Simulation summary

Crystal, Symmetry, Case, Theory, Shortest nitrogen-copper distance [Å]
Cu (copper), "Fm-3m, cubic", "interstitial N paired with Ag substituting for Cu, supercell of 108 sites, pair distance 4.03 Å, 1 shared host neighbour, N with 6 neighbouring Cu", r²SCAN, 1.91